monoclinic HfO2 (space group P21/c), Zr on Hf's site next to interstitial Cu, charge +2, spin 1/2, about C1 symmetry, nucleus: O with 1 Cu at 1.91 Å, 2 Hf at 2.15 to 2.18 Å and 1 Zr at 2.23 Å, 1.91 Å from the atom with the most spin / HSE / isotropic ¹⁷O hyperfine coupling a: -40.0 MHz / axial ¹⁷O hyperfine coupling b (A∥ = a + 2b): -16.3 MHz / net spin on the atom (in its Voronoi cell): 0.090 electrons / net s spin on the atom (in its PAW sphere): 0.005 electrons / net p spin on the atom (in its PAW sphere): 0.077 electrons